PBE0-D3(BJ)//ωB97X-D3(BJ) predicts that the gas-phase dissociative electron attachment e⁻ + GaMe2(AsH3) → GaMe2⁻ + AsH3 (remark: not checked against measurements) has a thermochemical onset at 0 K of -0.62 eV.
B2GP-PLYP-D3(BJ)//ωB97X-D3(BJ) gives the dissociative (e,2e) reaction of gas-phase RuH2F leading to neutral RuHF and the H⁺ ion (remark: not checked against measurements; a species has a lower, rearranged form; a ground state's spin is unsure) a thermochemical onset at 0 K of 15.84 eV.
B2GP-PLYP-D3(BJ)//ωB97X-D3(BJ) predicts that the gas-phase dissociative electron attachment e⁻ + Ru(tBu-dad) → Ru + tBu-dad⁻ (tBu-dad: 1,4-di-tert-butyl-1,4-diazabutadiene) (remark: not checked against measurements; a ground state's spin is unsure; an atom's spin-orbit lowering may be too small) has a thermochemical onset at 0 K of 2.41 eV.
PBE0-D3(BJ)//ωB97X-D3(BJ) predicts that the gas-phase DEA channel RuCl3(NH2) + e⁻ → RuCl3⁻ + NH2 (remark: not checked against measurements) has a thermochemical onset at 0 K of -1.19 eV.
PBE0-D3(BJ)//ωB97X-D3(BJ) gives the gas-phase dissociative electron attachment e⁻ + ZnEtCl → ZnCl + C2H5⁻ (remark: not checked against measurements) a thermochemical onset at 0 K of 3.21 eV.
CCSD(T)//ωB97X-D3(BJ) gives electron-impact cracking of CoFCl2 gas to CoFCl⁺ + Cl + 2e⁻ (remark: not checked against measurements) a thermochemical onset at 0 K of 12.74 eV.
PBE0-D3(BJ)//ωB97X-D3(BJ) predicts that the gas-phase dissociative electron attachment e⁻ + SbH2(NMe2) → SbH(NMe2)⁻ + H (remark: not checked against measurements) has a thermochemical onset at 0 K of 1.46 eV.
PBE0-D3(BJ)//ωB97X-D3(BJ) predicts that the EI fragmentation pathway NiI + e⁻ → Ni⁺ + I + 2e⁻ (gas phase) (remark: not checked against measurements; includes a large, rough spin-orbit shift) has a thermochemical onset at 0 K of 10.68 eV.
B2GP-PLYP-D3(BJ)//ωB97X-D3(BJ) gives the ionizing electron–Hf(SiH3)Cl3 collision in the gas phase that yields the HfCl3 cation, a neutral SiH3 fragment and 2 free electrons (remark: not checked against measurements) a thermochemical onset at 0 K of 10.46 eV.
ωB97M-V//ωB97X-D3(BJ) gives the gas-phase dissociative electron attachment e⁻ + GaH3(CO) → GaH3⁻ + CO (remark: not checked against measurements) a thermochemical onset at 0 K of 0.02 eV.
PBE0-D3(BJ)//ωB97X-D3(BJ) gives the gas-phase ion-pair formation e⁻ + Ru(cod) → Ru⁻ + cod⁺ + e⁻ (cod: 1,5-cyclooctadiene) (remark: not checked against measurements; an atom's spin-orbit lowering may be too small) a thermochemical onset at 0 K of 10.56 eV.
PBE0-D3(BJ)//ωB97X-D3(BJ) predicts that the gas-phase dissociative ionization e⁻ + Me2S2 → SMe⁺ + SMe + 2 e⁻ (parent molecule: dimethyl disulfide) (remark: not checked against measurements) has a thermochemical onset at 0 K of 11.82 eV.
B2GP-PLYP-D3(BJ)//ωB97X-D3(BJ) gives the gas-phase dissociative electron attachment e⁻ + In(allyl)Me2 → InMe2⁻ + allyl (remark: not checked against measurements) a thermochemical onset at 0 K of 0.86 eV.
CCSD(T)//ωB97X-D3(BJ) gives the gas-phase ion-pair formation e⁻ + BiF5 → BiF4⁺ + F⁻ + e⁻ (remark: not checked against measurements) a thermochemical onset at 0 K of 10.44 eV.
B2GP-PLYP-D3(BJ)//ωB97X-D3(BJ) gives the SiCl2Br + F⁻ channel of DEA to gaseous SiFCl2Br (remark: not checked against measurements) a thermochemical onset at 0 K of 3.10 eV.
B2GP-PLYP-D3(BJ)//ωB97X-D3(BJ) gives the gas-phase dissociative ionization e⁻ + 1-C4H8 → CH3CH2CHCH + H⁺ + 2 e⁻ (parent molecule: 1-butene) (remark: this method's mean absolute error is over its lab check's limit) a thermochemical onset at 0 K of 18.23 eV.
PBE0-D3(BJ)//ωB97X-D3(BJ) predicts that the gas-phase dissociative electron attachment e⁻ + SeMeBr → SeBr⁻ + CH3 (remark: not checked against measurements) has a thermochemical onset at 0 K of 0.17 eV.
B2GP-PLYP-D3(BJ)//ωB97X-D3(BJ) gives the gas-phase dissociative electron attachment e⁻ + Zn(OH)(dmap) → Zn(OH) + dmap⁻ (dmap: 1-dimethylamino-2-propoxo) (remark: not checked against measurements) a thermochemical onset at 0 K of 2.50 eV.
PBE0-D3(BJ)//ωB97X-D3(BJ) predicts that electron-impact cracking of SbOCl2 gas to SbOCl⁺ + Cl + 2e⁻ (remark: not checked against measurements) has a thermochemical onset at 0 K of 11.74 eV.
ωB97M-V//ωB97X-D3(BJ) gives the Cl⁻ + Al channel in DEA to gaseous AlCl (remark: not checked against measurements) a thermochemical onset at 0 K of 1.72 eV.
r2SCAN-D4//ωB97X-D3(BJ) gives the gas-phase dissociative ionization e⁻ + Ni(dmamp)2 → Ni(dmamp)⁺ + dmamp + 2 e⁻ (dmamp: 1-dimethylamino-2-methyl-2-propoxo) (remark: not checked against measurements) a thermochemical onset at 0 K of 10.61 eV.
B2GP-PLYP-D3(BJ)//ωB97X-D3(BJ) predicts that the gas-phase dissociative electron attachment e⁻ + BH2(NH2) → BH2 + NH2⁻ (remark: not checked against measurements) has a thermochemical onset at 0 K of 5.32 eV.
CCSD(T)//ωB97X-D3(BJ) predicts that the dissociative (e,2e) reaction of gas-phase SiCl2(OSiH3) leading to neutral SiCl(OSiH3) and the Cl⁺ ion (remark: not checked against measurements) has a thermochemical onset at 0 K of 15.62 eV.
PBE0-D3(BJ)//ωB97X-D3(BJ) gives dissociative electron attachment to gas-phase ReO3Cl yielding ReO3⁻ + Cl (remark: not checked against measurements) a thermochemical onset at 0 K of 0.84 eV.